CdHg2S3 in P3m1, Cu substituting for Cd, 1 in 4 / SevenNet-l3i5 (machine-learned potential) / substitution energy 1.07 eV
SnGe2SiO8 in C2, antimony atom occupying a germanium lattice site, 1 in 4 / DFT-PBEsol (remark: doubtful) / substitution energy 2.31 eV